crystal & space group & functional & remark & highest zone-center phonon frequency [cm⁻¹] \\
\hline
rhombohedral InNaSeTe & R3m & DFT (PBEsol) & without LO-TO splitting & 254 \\
orthorhombic CoLaSr & Cmcm & HSE06 hybrid DFT & without LO-TO splitting & 210 \\